Rb4Th2(P2Se6)3 (P-1, no. 2)
functional: r2SCAN+rVV10
calculated smallest direct gap: 1.83 eV
calculated band gap with SOC: 1.78 eV